First-principles data

| Crystal | Space group | Theory | Result | measured |
|---|---|---|---|---|
| V$_{4}$Al$_{6}$Ca$_{5}$O$_{24}$ | No. 98 | HSE06 | calculated least direct gap 4.55 eV; density 3.54 g/cm³; energy above competing phases 34 meV/atom | - |
| NaBiTeS | F-43m | HSE06 | calculated least direct gap 2.15 eV; calculated band gap with spin-orbit coupling 1.25 eV | - |
| SrLaZnTaO6 | P21 | HSE06 | calculated least direct gap 5.72 eV; density 7.35 g/cm³; energy above competing phases 4 meV/atom | - |
| Nb$_{8}$BaO$_{14}$ | No. 55 | HSE06 | calculated least direct gap 0.90 eV; density 6.46 g/cm³; energy above competing phases -26 meV/atom | - |
| InCuSiS$_{4}$ | No. 82 | HSE06 | calculated least direct gap 2.87 eV; calculated band gap with spin-orbit coupling 2.86 eV | - |
| Fe$_{3}$Na$_{2}$O$_{6}$ | No. 12 | r²SCAN+U+rVV10 | calculated least direct gap 0.68 eV | - |
| Ag$_{2}$CsI$_{3}$ | No. 4 | HSE06 | calculated least direct gap 3.34 eV; calculated band gap with spin-orbit coupling 3.10 eV | - |
| Si11C13 | P63cm | HSE06 | calculated least direct gap 3.62 eV; density 3.26 g/cm³; energy above competing phases 127 meV/atom | - |
| AgHfSbSe4 | P4122 | HSE06 | calculated least direct gap 1.62 eV; calculated band gap with spin-orbit coupling 1.47 eV; density 6.41 g/cm³; energy above competing phases 9 meV/atom | - |
| CuBe2BS4 | Pmn21 | HSE06 | calculated least direct gap 3.86 eV | - |
| Pb2BeSi2O7 | C2/c | HSE06 | calculated least direct gap 4.57 eV | - |
| YTlSe$_{2}$ | No. 140 | HSE06+D3 | calculated least direct gap 1.64 eV; calculated band gap with spin-orbit coupling 1.03 eV; density 6.85 g/cm³; energy above competing phases 262 meV/atom | YTlSe2 (monoclinic): density = 6.34 g/cm³ (X-ray) |
| Na$_{4}$Al$_{3}$Ge$_{3}$O$_{14}$N | No. 9 | HSE06 | calculated least direct gap 4.92 eV; calculated band gap with spin-orbit coupling 4.92 eV | - |
| ZrLa$_{2}$CaO$_{6}$ | No. 73 | HSE06 | calculated least direct gap 4.42 eV | - |
| ordered LiBa$_{1.5}$Ca$_{0.5}$SiN$_{3}$ | No. 9 | r2SCAN | calculated least direct gap 2.14 eV | - |
| zinc-blende BeS | - | HSE06 | calculated least direct gap 6.81 eV; density 2.38 g/cm³; energy above competing phases -1197 meV/atom | density = 2.36 g/cm³ (cubic, 298 K) |